1. K6B2Sb3As (P1): r2SCAN meta-GGA hole effective mass (harmonic mean over directions) 0.793 mₑ, maximum phonon frequency at Γ (simulation cell) 931.9 cm^-1
2. ordered Ga0.75Al0.25As0.25P0.75 (Pmm2): DFT-LDA heat of formation -0.44 eV atom⁻¹
3. Au2SiS3 (Cmc21): r²SCAN+D3(BJ) heat of formation -0.41 eV atom⁻¹
4. PbAg2SrS4 (I-42m), +1.5% uniaxial strain along [100]: r²SCAN+SOC electronic density of states near the Fermi level (within about 0.2 eV) 0.560 states/eV per atom